Within RPBE, Ir diffusion along the symmetric tilt grain boundary of hcp Ru with boundary plane (11$\bar{2}$1) and tilt axis [1$\bar{1}$00] (remark: the same calculation in r2SCAN missed its lab check) is found to have an E$_{segr}$ vs the solute in its ground-state site in bulk Ru (<0 = bound) of 0.00 eV.